First-principles data

a Si vacancy near the interface of SiO$_{2}$ on the (0001) and (000-1) faces of 4H-SiC (in 4H-SiC, 6.4 Å from C-face SiO$_{2}$/4H-SiC(000-1) interface 2, site coordinated by 4 C) was studied in HSE06 (remark: one site in one model; a metastable level; the defect moves or rebonds away from this site; a broken-symmetry spin state; this method missed its lab check), where its E$_{t}$ − E$_{v}$ (0/-1), a-SiO$_{2}$ equals 4.54 eV and its trap depth below the conduction band of amorphous SiO$_{2}$, 0/-1 transition equals 2.93 eV.
near-interfacial O_i defect in a SiO$_{2}$/Si$_{3}$N$_{4}$ stack (depth of 1.9 Å in amorphous SiO$_{2}$ from interface 1, 2 Si neighbor(s) in charge state +2, 2 Si neighbor(s) in charge state -2) was studied in HSE06 (remark: one site in one model; includes a wider rearrangement of the stack; the defect moves or rebonds away from this site; not converged with the cell's size; this method missed its lab check), where its E$_{t}$ − E$_{v}$ (+1/0), a-SiO$_{2}$ equals 3.24 eV and its trap depth below the conduction band of amorphous SiO$_{2}$, +1/0 transition equals 4.24 eV.
an O vacancy near the interface of SiO2 on Si(001) (model 2) (5.2 Å into the amorphous SiO2 from interface 1, at a site bonded to 2 Si) was studied in HSE06 (remark: one site in one model; one charge is only metastable; this method missed its lab check), where its E$_{t}$ − E$_{v}$ (+1/0), a-SiO$_{2}$ equals 2.13 eV and its trap depth below the conduction band of amorphous SiO$_{2}$, +1/0 transition equals 5.34 eV.
Within HSE06, a vacant O site near the interface of orthorhombic-phase Hf$_{0.5}$Zr$_{0.5}$O$_{2}$(100) on amorphous SiO$_{2}$ (site in the amorphous SiO$_{2}$ film, 5.8 Å off interface 2, CN = 2 (Si)) (remark: one site in one model; a metastable level; this method missed its lab check) is found to have an E$_{t}$ − E$_{v}$ (+1/0), a-SiO$_{2}$ of 1.45 eV and a trap depth below the conduction band of amorphous SiO$_{2}$, +1/0 transition of 6.02 eV.
Within HSE06, an O vacancy near the interface of monoclinic HfO$_{2}$(001) on amorphous SiO$_{2}$ (1.7 Å into monoclinic HfO$_{2}$ from interface 2, site bonded to 3 Hf) (remark: one site in one model; this method missed its lab check) is found to have an E$_{t}$ − E$_{v}$ (0/-2), a-SiO$_{2}$ of 6.17 eV and a trap depth below the conduction band of amorphous SiO$_{2}$, 0/-2 transition of 1.30 eV.
Within HSE06, near-interfacial V_O in an amorphous SiO$_{2}$/InGaZnO$_{4}$ bilayer, both layers amorphous (site in the amorphous SiO$_{2}$ film, 4.1 Å off interface 1, CN = 2 (Si)) (remark: one site in one model; one charge is only metastable; not converged with the cell's size; this method missed its lab check) is found to have an E$_{t}$ − E$_{v}$ (+2/0), a-SiO$_{2}$ of 3.67 eV, a trap depth below the conduction band of amorphous SiO$_{2}$, +2/0 transition of 3.80 eV, an E$_{t}$ − E$_{v}$ (+1/0), a-InGaZnO$_{4}$ of 2.70 eV, a trap depth below the conduction band of amorphous InGaZnO$_{4}$, +1/0 transition of -0.08 eV, an E$_{t}$ − E$_{v}$ (+1/0), a-SiO$_{2}$ of 3.35 eV and a trap depth below the conduction band of amorphous SiO$_{2}$, +1/0 transition of 4.12 eV.
Within HSE06, a regular Si-Si bond site in the near-interface region of SiO$_{2}$ on (001)-oriented Si$_{0.75}$Ge$_{0.25}$ pseudomorphically strained to Si (1.6 Å from interface 1 on the Si$_{0.75}$Ge$_{0.25}$ side, at a site with 1 O and 3 Si nearest neighbours) (remark: one site in one model; one charge is only metastable; this method missed its lab check) is found to have an E$_{t}$ − E$_{v}$ (+2/0), a-SiO$_{2}$ of 3.03 eV, a trap depth below the conduction band of amorphous SiO$_{2}$, +2/0 transition of 4.44 eV, a (+1/0) charge transition level above the VBM of Si$_{0.75}$Ge$_{0.25}$ of -1.12 eV, a CTL (+1/0) depth below the Si$_{0.75}$Ge$_{0.25}$ CBM of 2.04 eV, an E$_{t}$ − E$_{v}$ (+1/0), a-SiO$_{2}$ of 2.62 eV and a trap depth below the conduction band of amorphous SiO$_{2}$, +1/0 transition of 4.85 eV.